[12̄10]-tilt symmetric grain boundary on (303̄4) in hcp-Re | DFT (r2SCAN) (remark: may depend on the cell's size) | minimum Re-Re internuclear distance: 2.51 angstrom